Simulation summary

When LaPt2Ge [Cmcm] is calculated with GGA-PBEsol (remark: without LO-TO splitting), the highest-frequency Γ mode without LO–TO splitting is 250 1/cm.

When a (001) film of CaCrO3 (about 8 Å thick, with Se for the outermost O) is calculated with GGA-PBEsol, the mean density of states in a window of roughly ±0.2 eV centred on EF is 0.405 states/eV per atom, the spin polarisation of the electronic states near the Fermi level is 99.60 % and the maximum spin magnetic moment on a single atom is 2.220 Bohr magnetons.

When the (110) facet of tetragonal RuCuGa2 [P4/mmm] (slab thickness = 6.6 Å) is calculated with r²SCAN, the electron work function is 4.73 eV.

When a neutral Ge vacancy (site 2 of 3) in ScGe2 [C2/c] (48-atom cell, Ge-rich) is calculated with r²SCAN+D3(BJ)-ATM (remark: doubtful: it includes the strain energy of another functional's geometry), the energy of formation is 1.41 eV.

We ran r²SCAN+rVV10 on orthorhombic Ti2MoC3 [Pnma] and found that its mean density of states in a window of roughly ±0.4 eV centred on EF is 0.329 states/eV per atom.

We ran GGA-PBEsol on HfWTi2O8 [C222] and found that its mean density of states in a window of roughly ±0.4 eV centred on EF is 0.571 states/eV per atom, its spin polarisation of the electronic states near the Fermi level is 41.76 % and its maximum spin magnetic moment on a single atom is 0.355 Bohr magnetons.

When a substitutional Zn impurity at the Ta site in wolframite-type indium tantalate (substituted fraction x = 1/4) is calculated with r²SCANh, the theoretical largest gap near EF is 2.960 eV, the theoretical energy gap between occupied and unoccupied states is 0.699 eV, the total spin magnetic moment of the cell is 3 Bohr magnetons and the maximum spin magnetic moment on a single atom is 0.867 Bohr magnetons.

We ran SCAN+rVV10 on monoclinic FeTa2S6 [C2/m] and found that its net magnetic moment μ is 0.25 Bohr magnetons per atom.

We ran HISS on orthorhombic AgCu5 [Cmmm] and found that its mean density of states in a window of roughly ±0.2 eV centred on EF is 0.228 states/eV per atom.

We ran r²SCAN on the (11-20) facet of hexagonal Sc4C2SbTe [P-6m2] (slab thickness = 3.4 Å) and found that its electron work function is 3.17 eV.

When rhombohedral ScPd3Au3 [R-3] is calculated with HSE, the theoretical bandgap is 0.00 eV.

We ran DFT-LDA on a film with its surfaces parallel to the (110) planes of Ti3Sn (thickness ~10 Å, Pb replacing the outermost Sn atoms) and found that its mean density of states in a window of roughly ±0.2 eV centred on EF is 1.413 states/eV per atom, its spin polarisation of the electronic states near the Fermi level is 1.92 % and its maximum spin magnetic moment on a single atom is 0.589 Bohr magnetons.

We ran r²SCAN on a neutral O interstitial in KTe3O6F [R-3] (44-atom cell) and found that its maximum host-atom displacement Δr_max is 0.455 Å.

We ran WC on monoclinic Al5PSb2As2 [Cm] and found that its mean atomic volume is 25.0 Å³/atom.

We ran r²SCAN on a substitutional Zn impurity at the Ge site in monoclinic Sr3Ga2GeSi [C2] (substituted fraction x = 1/5) and found that its energy of substitution is 1.33 eV.

When a film with its surfaces parallel to the (100) planes of WCo3 (t_film ≈ 8 Å, surface ∥ parent {0001}_hex) is calculated with GGA-PBEsol, the net magnetic moment μ is 0.43 Bohr magnetons per atom.

We ran r²SCAN+rVV10 on the (11-20) facet of hexagonal CrRh3 [P-6m2] (slab thickness = 6.6 Å) (remark: doubtful: it includes the strain energy of another functional's geometry) and found that its surface energy per unit area is 2.94 J/m^2.

We ran HSE on the (010) facet of orthorhombic ordered K0.5Li0.5Br [Cmcm] (slab thickness = 7.2 Å) and found that its theoretical bandgap is 5.02 eV.

We ran vdW-DF on the (001) surface of BaIrGe [P213] (10.1 Å film) and found that its mean density of states in a window of roughly ±0.2 eV centred on EF is 0.451 states/eV per atom.

When a (110) film of CaSnO3 (about 12 Å thick (on the ordered crystal's own axes)) is calculated with GGA-PBEsol, the ionisation energy is 5.67 eV.

When the (11-20) surface of Ba3Ca [P-6m2] (4.2 Å film) is calculated with HSEsol, the theoretical bandgap is 0.00 eV.

When triclinic Cu3Mo2O9 [P-1] is calculated with GGA-PBEsol (remark: doubtful), the formation energy per atom is -1.36 eV/atom.

We ran r²SCAN on monoclinic Ba3LaO4 [C2/m] and found that its mean atomic volume is 19.9 Å³/atom.

We ran rVV10 on trigonal FePd2O6 [P-31m] (remark: doubtful) and found that its minimum optical phonon frequency ω_min at the Γ point (imaginary modes negative) is -448.6 1/cm.

We ran GGA-PBEsol on the (001) facet of α-lead chloride (slab thickness = 10.0 Å) and found that its E_vac − E_CBM is 4.38 eV.

When the (010) facet of monoclinic CaMg3Zn [P21/m] (slab thickness = 4.3 Å) is calculated with HISS (remark: doubtful: it includes the strain energy of another functional's geometry), the surface energy per unit area is 0.74 J/m^2.

When a neutral As vacancy defect (site 2 of 3) in trigonal Ga5AlP3As3 [P3m1] (36 atoms per supercell) is calculated with HSE (remark: doubtful), the total spin magnetic moment of the cell is 1 Bohr magnetons and the maximum spin magnetic moment on a single atom is 0.125 Bohr magnetons.

When a neutral Ga vacancy (site 1 of 6) in Ga2TeS [Cm] (36-atom cell, from the pure elements) is calculated with MS2 (remark: doubtful: it includes the strain energy of another functional's geometry), the energy of formation is 2.59 eV.

We ran GGA-PBEsol on RhZn2Ga [P63/mmc] and found that its bulk modulus B is 133 GPa.

We ran r²SCAN on monoclinic In8Al2As8BiSb [Pm] and found that its mean nearest-neighbour (NN) distance of antimony for a coordination number of 4 is 2.710 Å and its mean nearest-neighbour (NN) distance of bismuth for a coordination number of 4 is 2.764 Å.

We ran rMS-RPBEl on the (100) surface of InGaAl2O6 [C2/c] (8.0 Å film) and found that its ionisation energy is 7.17 eV.

We ran optB86b-vdW on neutral Pd on the Ag site in tetragonal La2Pd3AgP4 [P-4m2] (40 atoms per supercell) and found that its mean density of states in a window of roughly ±0.4 eV centred on EF is 0.352 states/eV per atom.